Calculated properties

amorphous-phase Al$_{2}$O$_{3}$, θ(F) = 7.2 nm⁻², ligand transfer F* + SnCl4 → Cl* + SnFCl3, which hands Cl to a top Al atom (originally bonded to 2 O and 2 F), 1.11 nm² cell by RPBE//r²SCAN+rVV10 (remark: r2SCAN+rVV10 missed its lab check on barriers; a higher saddle may lie on the way; a lower path may exist; one patch of a glass that a learned potential made; the surface is metastable, as it has a lower form) → intrinsic activation energy (relative to the adsorbed reactant) 0.25 eV, transition state energy with respect to the separated reactants 0.97 eV, reverse reaction barrier with the products still adsorbed 0.49 eV, max_(i<j) (E$_{j}$ − E$_{i}$) along the reaction path, including desorption 0.97 eV
hydroxylated m-ZrO$_{2}$($\bar{1}$11) with 4.5 bridging OH/nm², reaction O-H* + HfI4 → O-HfI3* + HI, 1.33 nm² cell by r²SCAN+rVV10 (remark: this method missed its lab check on barriers; a lower path may exist; includes a rearrangement of the surface; other bonds change too) → E$_{a}$ from the adsorbed state 1.22 eV
(101) surface of α-cristobalite SiO$_{2}$ with 4.9 fluorine atoms per square nanometer, etch step (*O)SiF3 + CF2(g) → SiF3-CF2-*O (CF2 inserting into the Si-O back bond; once the site has reacted with 2 HF), 1.63 nm² cell by HSE06-D3(BJ)//r²SCAN+rVV10 (remark: r2SCAN+rVV10 missed its lab check on barriers) → energy barrier from the adsorbed reactants to the transition state 0.96 eV, TS energy relative to isolated reactants 0.52 eV, back-reaction barrier 1.48 eV
H-covered Ge(001)-2×1, with its top layer of Si, reaction H* + H* → H2(g) (recombinative desorption) with one atom from each of two neighbouring top atoms that aren't dimerised (SiH-H and SiH-H), 2.56 nm² cell by ωB97M-V//r²SCAN+rVV10 (remark: r2SCAN+rVV10 missed its lab check on barriers; a lower path may exist) → E$_{a}$ 3.14 eV, reverse activation barrier measured from the adsorbed final state 2.75 eV
clean W(110) surface, reaction C4H10O3P* + H2 → BuPO3H2 + H* at a full inhibitor layer of butylphosphonic acid (bound by BuPO3H2 → PC4H10O3* + ½ H2; 5.4 per nm²), 1.48 nm² cell by RPBE//r²SCAN+rVV10 (remark: r2SCAN+rVV10 missed its lab check on layers' densities and losses) → E$_{a}$ from the adsorbed state 1.14 eV, E$_{TS}$ relative to the separated reactants 1.55 eV, E(adsorbed products) − E(separated reactants) 0.98 eV, net reaction energy with reactants and products at infinite separation -0.86 eV, ΔE, separated reactants → separated products, annealed surface -1.04 eV, byproduct desorption energy, E$_{des}$ -1.84 eV
Si(111) with one H bonded to every outermost Si atom, etch step (*Si)2SiF2 + HF(g) + NH3(g) → (*Si)SiF3 + *SiH + NH3(g) (HF breaking the Si-Si back bond, with NH3 as the proton's relay; once the site has reacted with 1 HF), 1.15 nm² cell by r²SCAN+rVV10 (remark: this method missed its lab check on barriers) → activation barrier from an intermediate 0.80 eV, transition state energy with respect to the separated reactants -0.35 eV, reverse reaction barrier with the products still adsorbed 1.11 eV, max_(i<j) (E$_{j}$ − E$_{i}$) along the reaction path, including desorption 0.80 eV
wurtzite CoO(0001) with 5.7 bridging OH per nm² (a model of cobalt's native oxide), reaction BuSH → SBu* + H* (by S-H scission; BuSH = butanethiol), 1.40 nm² cell by rev-vdW-DF2//r²SCAN+rVV10 (remark: r2SCAN+rVV10 missed its lab check on barriers; a lower path may exist; an unconfirmed saddle; includes a rearrangement of the surface; this method nearly closes the oxide's gap) → E$_{a}$ from the adsorbed state 0.34 eV
amorphous Si2N2O with 1.7 NH2, 3.4 OH and 3.4 NH per nm², reaction O-H* + SiMe3(NMe2) → O-SiMe3* + HNMe2 (SiMe3(NMe2) = (dimethylamino)trimethylsilane), 1.18 nm² cell by optB88-vdW//r²SCAN+rVV10 (remark: r2SCAN+rVV10 missed its lab check on barriers; its edge-sharing tetrahedra may be unusually reactive; one patch of a glass that a learned potential made; the slab has a lower form) → E$_{a}$ from the adsorbed state 0.47 eV, E$_{TS}$ relative to the separated reactants -0.47 eV
clean Mo(110) surface, reaction AlEt3 → AlEt2* + Et* (AlEt3 = triethylaluminium), 1.12 nm² cell by optB88-vdW//r²SCAN+rVV10 (remark: r2SCAN+rVV10 missed its lab check on barriers) → E$_{a}$ from the adsorbed state 0.12 eV, E$_{TS}$ relative to the separated reactants -2.07 eV
β-Si$_{3}$N$_{4}$(10$\bar{1}$0) surface with 4.5 NH$_{2}$ and 4.5 NH groups per nm², etch step (*N)2SiF2 + HF(g) + NH3(g) → (*N)SiF3 + *NH + NH3(g) (HF breaking the Si-N back bond, with NH3 as the proton's relay; once the site has reacted with 1 HF), 1.32 nm² cell by HSE06-D3(BJ)//r²SCAN+rVV10 (remark: r2SCAN+rVV10 missed its lab check on barriers; a higher saddle may lie on the way; a lower path may exist; the saddle covers only part of the step) → intrinsic activation energy (relative to the adsorbed reactant) 1.17 eV, transition state energy with respect to the separated reactants -0.23 eV, reverse reaction barrier with the products still adsorbed 1.23 eV
otherwise bare β2(2×4)-reconstructed GaAs(001) surface, reaction Cl* + H* → HCl(g) (recombinative desorption) at a threefold atom at the trench's edge and the dimer atom that it bears (Ga-Cl and As-H), 2.55 nm² cell by r²SCAN+rVV10 (remark: this method missed its lab check on barriers) → E$_{a}$ 1.27 eV, reverse activation barrier measured from the adsorbed final state 0.17 eV, ΔE‡_overall, largest rise from any state to a subsequent one, desorption step included 1.43 eV
otherwise H-covered Ge(001)-2×1, reaction NH3(g) → NH2* + H* (dissociative adsorption) at the two atoms of one dimer (bare Ge and bare Ge), 2.56 nm² cell by RPBE//r²SCAN+rVV10 (remark: r2SCAN+rVV10 missed its lab check on barriers) → activation barrier from the adsorbed state 1.32 eV, E$_{TS}$ relative to separated reactants 0.67 eV, reverse barrier height E$_{b}$,rev 1.15 eV